- monoclinic AsBiGa2Ge2Sr4 (Pm, monoclinic): DFT (PBEsol) mean Ga-site bond distance (CN = 3) 2.532 Å
- tetragonal Co3Pd5Pt2 (P4/mmm, tetragonal): WC calculated band gap 0.00 eV
- Zr2RuGe2 (P4/mbm): HSEsol volume per atom 16.9 Å³/atom
- CO2-III (Cmce, orthorhombic): r²SCAN+D3(BJ) electron effective mass 0.71 m_e
- rhombohedral BaIn2O4 (R-3m, rhombohedral): vdW-DF2 (remark: without LO-TO splitting) top zone-centre optical mode 623 cm⁻¹
- AuCuIn2Bi4 (P3m1), -0.5% biaxial strain in the (0001) plane: PET-OMat-S (machine-learned potential) elastic strain energy 0.198 meV atom⁻¹, average in-plane stress (tensile positive) -0.215 GPa
- monoclinic Ni4Pd (C2/m, monoclinic): SevenNet-l3i5 (machine-learned potential) incompressibility 190 GPa
- trigonal In5SbSe9 (P31m, trigonal): rev-vdW-DF2 calculated min. direct gap 0.737 eV
- trigonal AgAuPd2Sn4 (P-3m1, trigonal), +0.5% axial strain in the [0001] direction: OFR2 density of states within about 0.2 eV of the Fermi energy 0.366 states/eV per atom, elastic strain energy -0.039 meV atom⁻¹, uniaxial stress (tension positive) 0.435 GPa
- tetragonal C2NbZr (P4/mmm, tetragonal): MACE-MPA-0 (machine-learned potential) formation enthalpy -0.72 eV atom⁻¹
- orthorhombic Al3As2B4N5 (Imm2, orthorhombic): DFT (r2SCAN) volumetric mass density 4.134 g/cm^3, average nearest-neighbor distance 1.796 Å, a-axis lattice constant 2.914 Å, lattice parameter b 3.047 Å, c 31.13 Å, average distance from the N site to its first coordination shell 1.772 Å
- trigonal Co3PdPt2 (P3m1, trigonal): WC magnetic moment per atom 1.05 μB per atom
- rhombohedral AlMo (R-3m, rhombohedral): RPA@r²SCAN formation enthalpy -0.01 eV atom⁻¹
- rhombohedral RhTi2V3 (R-3m, rhombohedral), fixed Hf2V3Rh cell: PBEsol+DMFT largest long-lived d-shell local moment in the paramagnetic state 0.226 Bohr magnetons, maximum instantaneous local moment of a d shell 1.962 Bohr magnetons, QP mass enhancement 1.292
- hexagonal CrLiO4Rb (P63, hexagonal): DFT (r2SCAN) formation enthalpy -2.16 eV atom⁻¹
- orthorhombic Ag2SeSiTe2 (Cmc21, orthorhombic), (100) biaxial strain, ε = +1.6%: hybrid DFT (HSE06) calculated band gap 0.89 eV